Simulation summary

monoclinic LiAg2La3O6 in No. 12 by DFT-r2SCAN → mean distance from the La site to its 6 nearest neighbours 2.443 Å
monoclinic CaLaLiS3 in No. 12 by DFT-r2SCAN → mean distance from the La site to its 6 nearest neighbours 2.872 Å